Formula	Symmetry	Theory	Remark	Optical absorption edge at 1 μm⁻¹ (direct transitions only) [eV]	Theoretical absorption edge offset above Eg [eV]	Optical absorption edge at 10 μm⁻¹ (direct transitions only) [eV]	Linear absorption coefficient (direct transitions, 589 nm) [per μm]	η_max of an ideal 0.5 μm thick solar cell (direct transitions only) [%]
Sr3Ge2O7	I4/mmm, #139	r2SCAN shifted to the HSE06 gap	-	3.96	0.58	6.38	0.00	0.0
CaCsPO4	P2_1/m, #11	r2SCAN shifted to the HSE06 gap	-	7.44	0.78	7.88	0.00	0.0
C16H15BrN2O	P-1, #2	r2SCAN+rVV10 shifted to the HSE06 gap	-	3.70	0.08	3.77	0.00	0.6
TaAlSrO5	C2/c, #15	r2SCAN shifted to the HSE06 gap	-	5.78	0.26	6.06	0.00	0.0
Rb2NpP2O8	P-3, #147	r2SCAN shifted to the HSE06 gap	-	4.18	0.14	5.62	0.00	0.0
Bi2CuSe4O12	P2_1/c, #14	r2SCAN shifted to the HSE06 gap	-	4.14	0.32	5.89	0.00	0.0
YLa3Se6	P2_1/c, #14	r2SCAN+rVV10 shifted to the HSE06 gap	-	3.06	0.40	3.32	0.00	3.6
Mg4Te3Se	R3m	r2SCAN+rVV10 shifted to the HSE06 gap	-	3.08	0.24	4.26	0.00	4.5
C19H16O2	P-1, #2	r2SCAN+rVV10 shifted to the HSE06 gap	-	3.98	0.05	3.98	0.00	0.0
C8H14NO7V	P-1, #2	r2SCAN+rVV10 shifted to the HSE06 gap	-	3.46	0.01	3.46	0.00	1.0
CaMn(BO3)2	R-3	r2SCAN+U shifted to the HSE06 gap	-	3.85	0.07	3.86	0.00	0.2
FeLi5O4	Pbca, #61	r2SCAN+U shifted to the HSE06 gap	-	4.65	0.11	5.34	0.00	0.0
K2SmYO4	P2/m	r2SCAN shifted to the HSE06 gap	4f levels left out	5.53	0.15	5.78	0.00	0.0
AlCdIO6	P-31c, #163	r2SCAN shifted to the HSE06 gap	-	4.41	0.50	5.17	0.00	0.0
MgAl2VO6	P1	r2SCAN+U shifted to the HSE06 gap	-	3.15	0.06	4.78	0.00	2.2
NaFrSO4	P2_1/m, #11	r2SCAN shifted to the HSE06 gap	-	7.69	1.33	8.32	0.00	0.0
ScBi2YO6	R3, #146	r2SCAN shifted to the HSE06 gap + spin-orbit coupling	-	3.88	0.09	3.99	0.00	0.1
CoLi3Na3Br8	R-3m, #166	r2SCAN+U+rVV10 shifted to the HSE06 gap	-	4.27	0.37	4.83	0.00	0.0
AlSbO3	P2_12_12_1, #19	r2SCAN+rVV10 shifted to the HSE06 gap	-	5.25	0.06	5.35	0.00	0.0
C10H8F3LiN4O	P-1, #2	r2SCAN+rVV10 shifted to the HSE06 gap	-	4.54	0.02	4.57	0.00	0.0
PuZnF5	C2/c, #15	r2SCAN shifted to the HSE06 gap	-	5.27	1.39	7.30	0.00	0.0
C15H15IN2O4	Cc, #9	r2SCAN+rVV10 shifted to the HSE06 gap	-	3.35	0.03	3.35	0.00	2.0
LaCrP2O8	P-3, #147	r2SCAN+U shifted to the HSE06 gap	-	5.51	0.12	6.49	0.00	0.0
CaGeF6	P312, #149	r2SCAN shifted to the HSE06 gap	-	9.19	0.27	9.59	0.00	0.0